at 0 K, r2SCAN predicts that Zn₄Zr₃TiN₈ (space group P3m1) has a largest clamped Pockels coefficient r of 6.83 pm/V, a largest clamped n³r over the permittivity along the field of 3.18 pm/V and a clamped n³r in the best direction of 160.3 pm/V.
a model fitted to full electron-phonon transport (PBEsol, on bands fitted to HSE06's) gives TlDySe2 (space group R-3m) a best power factor with electrons, as a mean over directions, by a model fitted to full matrix elements of 9.9 μW/(cm K²).
r2SCAN meta-GGA gives Bi₂S₃ (space group P2₁/m) an electronic permittivity by r2SCAN of 10.24. Experimentally, Bi2S3 (orthorhombic, Pnma) has an electronic permittivity of 10.9.
r2SCAN meta-GGA predicts that Sc₂MgZrB₄N₂ (space group R3̄m) has a net magnetic moment of 0.00 μB per atom.
r2SCAN meta-GGA predicts that Mg₅Zn₂Se₇ (space group P3m1) has a theoretical Kane energy of the transition across the least direct gap of 0.23 eV.
r2SCAN meta-GGA predicts that FeNi₄Cu (space group C2/m) has a largest atomic moment of 3.09 μB, a magnetisation of 0.99 T, a size of the spin polarisation at Fermi level of 72 % and a lead of parallel spins over the best other order of 50 meV per magnetic atom.
r2SCAN+U gives NiCrO3 (space group P-1) a formation energy of -1.71 eV per atom.
r2SCAN+rVV10 predicts that TlInO2 (space group R-3m) has a volume of 15.2 Å³ per atom.
r2SCAN meta-GGA predicts that Tm₆YS₈ (space group Fm3̄m) (remark: 4f moments left out) has a net magnetic moment of 0.00 μB per atom.
r2SCAN meta-GGA predicts that Hf3SiO8 (space group P-43m) has a density of 9.20 g/cm³, an energy above competing phases of 69 meV/atom and a cohesive energy of 7.43 eV/atom.
HSE06 hybrid DFT predicts that Be₂GeSiN₄ (space group P4̄m2) (temperature: 300) has a lattice thermal conductivity in its best direction at 300 K by the Boltzmann equation in HSE06 of 188.55 W/(m K), a mean lattice thermal conductivity with one isotope of each element at 300 K by the Boltzmann equation in HSE06 of 180.44 W/(m K), a share of the heat-carrying phonons' scattering that is by four-phonon collisions at 300 K by the Boltzmann equation in HSE06 of 2.0 %, a free path beyond which half of the heat is carried at 300 K by the Boltzmann equation in HSE06 of 107.0 nm, a lattice thermal conductivity along a at 300 K by the Boltzmann equation in HSE06 of 188.55 W/(m K) and a lattice thermal conductivity along b at 300 K by the Boltzmann equation in HSE06 of 188.55 W/(m K).
r2SCAN meta-GGA predicts that TaOBr₃ (space group P4₂/mnm) has an electronic permittivity by r2SCAN of 4.11.
r2SCAN+U predicts that NiFe2PdO6 (space group R3) has a formation energy of -1.25 eV per atom.
r2SCAN meta-GGA predicts that ScSb(BO₃)₂ (space group R3̄) has a formation energy of -2.55 eV per atom.
r2SCAN meta-GGA predicts that pyrochlore Gd₂Mn₂O₇ has a volume of 11.3 Å³ per atom.
r2SCAN+rVV10 predicts that Au₃Sn₂Sb (space group P6₃/mmc) has a volume of 22.9 Å³ per atom.
r2SCAN meta-GGA predicts that the (110) face of TaV₂O₄F₂ (space group P4₂/mnm) has a work function of 4.79 eV.
the Boltzmann equation for a metal (r2SCAN, scaled by Ziman's formula, with PBEsol's spin-orbit correction) predicts that AcCdGa3 (space group I-4m2) (spin-orbit: if heavy) has a phonon-limited resistivity at 77 K by Ziman's formula in r2SCAN, with any correction for spin-orbit coupling of 5.75 μΩ cm.
r2SCAN meta-GGA predicts that the (111) surface of NbCuGaAl (space group Pmmm) has a work function of 4.56 eV.
r2SCAN+U gives Ti₅V₂O₁₃ (space group P1̄) a density of 4.36 g/cm³ and an energy above competing phases of 17 meV/atom.
r2SCAN meta-GGA predicts that the (02-21) surface of Y2Mn3Fe (space group R-3m) has a surface energy of 1.43 J/m².
HSE06 hybrid DFT predicts that ZnAlON (space group R3m) has a complexity factor of the electrons in HSE06 of 1, an electron mass in HSE06, in the lightest direction of 0.26 mₑ, an electron mass in HSE06, in the heaviest direction of 0.31 mₑ, an assured complexity factor of the electrons in HSE06 of 1, an assured density-of-states mass of the electrons in HSE06 of 0.29 mₑ and a least vertical distance from the electrons' band to the next, near its edge, in HSE06, up to 5 eV of 4.89 eV.
r2SCAN meta-GGA gives Ca₆ZrO₈ (space group Fm3̄m) a lattice thermal conductivity along a at 300 K by the Boltzmann equation in r2SCAN of 7.47 W/(m K), a lattice thermal conductivity along b at 300 K by the Boltzmann equation in r2SCAN of 7.47 W/(m K), a lattice thermal conductivity along c at 300 K by the Boltzmann equation in r2SCAN of 7.47 W/(m K), a free path beyond which half of the heat is carried at 300 K by the Boltzmann equation in r2SCAN of 62.6 nm, a mean lattice thermal conductivity with one isotope of each element at 300 K by the Boltzmann equation in r2SCAN of 7.55 W/(m K) and a share of the heat-carrying phonons' scattering that is by four-phonon collisions at 300 K by the Boltzmann equation in r2SCAN of 4.5 %.
r2SCAN meta-GGA predicts that Au2Al7N7 (space group P3m1) has a volume of 11.5 Å³ per atom.